Simulation summary

crystal; space group; system; method; remark; Fermi contact term for ⁶⁹Ga [MHz]; dipolar hyperfine coupling T(⁶⁹Ga) (A∥ = A_iso + 2T) [MHz]
beta-Ga₂O₃; -; Rh_Ga, charge +1, spin 1/2, on the Ga site with 6 O at a mean 2.00 Å, about Cs symmetry, nucleus: Ga with 4 O at 1.82 to 1.90 Å, 3.34 Å from the atom with the most spin; hybrid DFT (HSE06); the isotropic part lacks core polarization; 16.1; 2.74
wurtzite GaN; P63mc; Os on Ga's site, charge +3, spin 1, about C3v symmetry, nucleus: Ga with 4 N at 1.92 to 2.08 Å, 3.29 Å from the atom with the most spin, mean of 3 alike; PBEsol on HSE06 geometries; the isotropic part lacks core polarization; 14.1; 4.06